Computed values

| Crystal | Space group | Method | Result |
|---|---|---|---|
| K2BaPbBi2 | Pmc21, orthorhombic | r²SCAN+rVV10 | n(K 3p) per atom summed over filled states 6.0; K 3p-band center vs. VBM (occupied states) -15.47 eV; n(Ba 5p) per atom summed over filled states 6.0; Ba 5p-band center vs. VBM (occupied states) -13.97 eV; n(Pb 6s) per atom summed over filled states 1.8; Pb 6s-band center vs. VBM (occupied states) -8.47 eV |
| C7H10N2O6 | C2/c | r²SCAN+rVV10 | n(N 2p) per atom summed over filled states 3.7; N 2p-band center vs. VBM (occupied states) -4.88 eV |
| La2AgAl | P4/mmm | DFT (r2SCAN) | n(Al 3p) per atom summed over filled states 1.9; centre of gravity of the occupied Al 3p states with respect to the Fermi energy -1.38 eV |
| GaSnO(BO3) | Pnma, orthorhombic | DFT (r2SCAN) | n(Sn 5p) per atom summed over filled states 1.2; Sn 5p-band center vs. VBM (occupied states) -3.08 eV; n(B 2p) per atom summed over filled states 1.1; B 2p-band center vs. VBM (occupied states) -5.80 eV; n(O 2p) per atom summed over filled states 4.9; O 2p-band center vs. VBM (occupied states) -4.23 eV |
| CsPu2F8 | C2/m, monoclinic | r²SCAN+U | n(F 2p) per atom summed over filled states 5.5; centre of gravity of the occupied F 2p states with respect to the Fermi energy -5.10 eV |
| rock-salt strontium sulfide | Fm-3m, cubic | r²SCAN+rVV10 | n(S 3p) per atom summed over filled states 5.5; S 3p-band center vs. VBM (occupied states) -1.09 eV |
| FrCoTaO2F4 | C2, monoclinic | r²SCAN+U | n(F 2p) per atom summed over filled states 5.7; F 2p-band center vs. VBM (occupied states) -4.39 eV |
| Zn5Te4Se | P3m1, trigonal | r²SCAN+rVV10 | n(Zn 3d) per atom summed over filled states 10; Zn 3d-band center vs. VBM (occupied states) -7.06 eV; n(Te 5s) per atom summed over filled states 1.9; Te 5s-band center vs. VBM (occupied states) -11.34 eV; n(Te 5p) per atom summed over filled states 5.1; Te 5p-band center vs. VBM (occupied states) -2.61 eV |
| Ca4GaSnN2 | Amm2, orthorhombic | DFT (r2SCAN) | n(Sn 5p) per atom summed over filled states 3.1; centre of gravity of the occupied Sn 5p states with respect to the Fermi energy -2.13 eV; n(N 2p) per atom summed over filled states 4.8; centre of gravity of the occupied N 2p states with respect to the Fermi energy -1.31 eV |
| Ni6AlSi | P4/mmm, tetragonal | DFT (r2SCAN) | n(Ni 3d) per atom summed over filled states 8.9; centre of gravity of the occupied Ni 3d states with respect to the Fermi energy -2.14 eV; n(Al 3p) per atom summed over filled states 2.4; centre of gravity of the occupied Al 3p states with respect to the Fermi energy -4.37 eV; n(Si 3p) per atom summed over filled states 3.0; centre of gravity of the occupied Si 3p states with respect to the Fermi energy -5.10 eV |
| La3YCo8P8 | P4/mmm, tetragonal | DFT (r2SCAN) | n(La 5d) per atom summed over filled states 2.2; centre of gravity of the occupied La 5d states with respect to the Fermi energy -3.06 eV; n(La 4f) per atom summed over filled states 0.2; centre of gravity of the occupied La 4f states with respect to the Fermi energy -1.88 eV; n(Y 4d) per atom summed over filled states 2.3; n(Co 3d) per atom summed over filled states 8.0 |
| Pd4Ag3Te | I4/mmm, tetragonal | DFT (r2SCAN) | n(Pd 4d) per atom summed over filled states 9.4; centre of gravity of the occupied Pd 4d states with respect to the Fermi energy -2.55 eV; n(Ag 4d) per atom summed over filled states 9.8; centre of gravity of the occupied Ag 4d states with respect to the Fermi energy -4.45 eV; n(Te 5s) per atom summed over filled states 1.8; centre of gravity of the occupied Te 5s states with respect to the Fermi energy -12.46 eV |
| GdPdIn2 | Cmcm, orthorhombic | DFT (r2SCAN) | n(Gd 5d) per atom summed over filled states 2.1; centre of gravity of the occupied Gd 5d states with respect to the Fermi energy -2.34 eV; n(Gd 4f) per atom summed over filled states 7.0; centre of gravity of the occupied Gd 4f states with respect to the Fermi energy -5.83 eV; n(Pd 4d) per atom summed over filled states 9.3; centre of gravity of the occupied Pd 4d states with respect to the Fermi energy -3.39 eV |
| Ca2MgFe(CO3)4 | P-1, triclinic | r²SCAN+U | n(Fe 3d) per atom summed over filled states 6.2; Fe 3d-band center vs. VBM (occupied states) -3.22 eV; n(C 2p) per atom summed over filled states 1.4; C 2p-band center vs. VBM (occupied states) -7.66 eV; n(O 2p) per atom summed over filled states 4.9; O 2p-band center vs. VBM (occupied states) -4.81 eV |
| CH5SeSBr3 | P1 | r²SCAN+rVV10 | n(C 2p) per atom summed over filled states 3.4; n(H 1s) per atom summed over filled states 0.6; H 1s-band center vs. VBM (occupied states) -6.18 eV; n(Se 4p) per atom summed over filled states 3.8; Se 4p-band center vs. VBM (occupied states) -3.30 eV; n(S 3p) per atom summed over filled states 3.9 |
| Sc2SiAs | Cmcm | DFT (r2SCAN) | n(As 4p) per atom summed over filled states 4.1; centre of gravity of the occupied As 4p states with respect to the Fermi energy -2.86 eV |
| SrAl2Ge2O8 | C2/c, monoclinic | DFT (r2SCAN) | n(Al 3p) per atom summed over filled states 0.7; Al 3p-band center vs. VBM (occupied states) -2.83 eV; n(Ge 4s) per atom summed over filled states 0.5; Ge 4s-band center vs. VBM (occupied states) -6.86 eV; n(Ge 4p) per atom summed over filled states 1.0; Ge 4p-band center vs. VBM (occupied states) -3.64 eV |
| NaVO2 | C2/m, monoclinic | r²SCAN+U | n(V 3d) per atom summed over filled states 3.1; V 3d-band center vs. VBM (occupied states) -2.47 eV; n(O 2p) per atom summed over filled states 5.1; O 2p-band center vs. VBM (occupied states) -4.23 eV |
| Au4In3Ga | P2/c, monoclinic | DFT (r2SCAN) | n(Ga 4s) per atom summed over filled states 1.4; centre of gravity of the occupied Ga 4s states with respect to the Fermi energy -5.90 eV; n(Ga 4p) per atom summed over filled states 2.0; centre of gravity of the occupied Ga 4p states with respect to the Fermi energy -4.02 eV |
| Sc3Mg3Rh2 | P-62m | DFT (r2SCAN) | n(Sc 3d) per atom summed over filled states 1.9; centre of gravity of the occupied Sc 3d states with respect to the Fermi energy -1.80 eV; n(Rh 4d) per atom summed over filled states 8.5; centre of gravity of the occupied Rh 4d states with respect to the Fermi energy -2.54 eV |
| Na3Ag2SbO6 | C2/m, monoclinic | DFT (r2SCAN) | n(Ag 4d) per atom summed over filled states 9.5; Ag 4d-band center vs. VBM (occupied states) -3.16 eV; n(Sb 5s) per atom summed over filled states 0.7; Sb 5s-band center vs. VBM (occupied states) -8.13 eV; n(Sb 5p) per atom summed over filled states 1.1; Sb 5p-band center vs. VBM (occupied states) -4.91 eV |
| TiMo4 | R-3m | DFT (r2SCAN) | n(Ti 3d) per atom summed over filled states 2.8; centre of gravity of the occupied Ti 3d states with respect to the Fermi energy -1.79 eV; n(Mo 4d) per atom summed over filled states 5.2; centre of gravity of the occupied Mo 4d states with respect to the Fermi energy -2.44 eV |
| In2Sn2S5 | C2/m, monoclinic | r²SCAN+rVV10 | n(In 5s) per atom summed over filled states 1.0; In 5s-band center vs. VBM (occupied states) -7.73 eV; n(In 5p) per atom summed over filled states 1.5; n(Sn 5s) per atom summed over filled states 1.9; Sn 5s-band center vs. VBM (occupied states) -5.86 eV; n(Sn 5p) per atom summed over filled states 1.6 |
| Y4Al3Sn | Pmm2, orthorhombic | DFT (r2SCAN) | n(Sn 5p) per atom summed over filled states 3.1; centre of gravity of the occupied Sn 5p states with respect to the Fermi energy -2.49 eV |